Calculated properties

Compound  Symmetry  System  Method  Remark  Result
BaCr2O5  Pmmn, orthorhombic  under uniaxial strain of +1.5% in the [001] direction  HSE06  doubtful: the result may have an error that comes from the set-up or the analysis  largest on-site spin moment 1.636 Bohr magnetons
SrCu2GeSb2  P-3m1, trigonal  -1% equibiaxial strain in (0001)  r²SCAN  -  atomic volume 22.6 Å³ per atom